Calculated properties

Compound  Symmetry  System  Method  Result  measured
CaNiAl4Ge2 (calcium nickel aluminum germanide)  R-3m, No. 166  (0001) surface plane, no spin  r2SCAN meta-GGA  surface energy per unit area 1.12 J/m2  -
Cs2ZnSn  Cmcm  -  HSE06 hybrid DFT  net spin moment 0.00 μ_B/atom  -
Cu2Ta4O11 (copper tantalum oxide)  C2/c, No. 15  -  r2SCAN meta-GGA  formation energy per atom -2.60 eV per atom  -
CaAgI3  C2/c  -  r2SCAN meta-GGA  net spin moment 0.00 μ_B/atom  -
Tl2In10SnGe2Te19  C2, No. 5  -  r2SCAN+rVV10  formation energy per atom -0.35 eV per atom  -
ScTi3N3 (scandium titanium nitride)  Pm-3m, No. 221  -  r2SCAN meta-GGA  largest local moment 0.23 μ_B; μ_0M_s 0.16 T; absolute value of the spin polarization at E_F 40 %; energy gain of the FM state over the most stable alternative spin configuration 4 meV per magnetic atom  -
V2WO6 (vanadium tungsten oxide)  P-31m, No. 162  -  r2SCAN+U with independent particles and r2SCAN+U's gap  difference in optical absorption threshold between polarizations 0.24 eV; independent-particle electronic dielectric constant 9.21; α at λ = 589 nm 19.83 per μm; theoretical maximum solar cell efficiency for a film 30 nm thick 8.6 %  -
AlB2-type manganese diboride  -  -  r2SCAN meta-GGA  net spin moment 0.00 μ_B/atom  saturation moment per atom = 0.0833 μB (AlB2 type, bulk magnetic measurements)
silver aluminum ditelluride (AgAlTe2)  I-42d, No. 122  temperature: 300  Boltzmann equation in PET-MAD, on a structure that the potential relaxed and DFT didn't  average κ_L at 300 K (MLIP, BTE) 2.39 W/m-K; lattice contribution to the thermal conductivity at 300 K, maximum over all directions (Boltzmann transport, machine-learnt potential) 2.44 W/m-K; lattice contribution to the thermal conductivity at 300 K, minimized over direction (Boltzmann equation, ML interatomic potential) 2.29 W/m-K; max/min LTC anisotropy at 300 K (MLIP-BTE) 1.07; average isotopically pure lattice thermal conductivity at 300 K (BTE, machine-learning potential) 2.41 W/m-K; average phonon broadening relative to mode frequency at 300 K from the BTE with a machine-learning force field 1.79 %  -
K3Co4As4 (potassium cobalt arsenide)  I-43m, No. 217  -  r2SCAN meta-GGA  average volume per atom 19.3 Å^3/atom  -
KTl3Mn2Sn2Te8  P222, No. 16  -  HSE06 hybrid DFT  calculated energy band gap 1.36 eV  -
MgCd2P2  P-3m1  -  HSE06 hybrid DFT  m*_DOS,h (HSE06) 1.54 mₑ; density of states effective mass for electrons m_de with the HSE06 hybrid functional 0.77 mₑ; valence-band N_v*K* at the HSE06 level 5.2; hole mass m_h along the lowest-mass direction with the HSE06 hybrid functional 0.25 mₑ; m_h* in the heaviest direction (HSE06) 1.06 mₑ; smallest HSE06 direct gap between the top two valence bands near the band edge 0.02 eV  -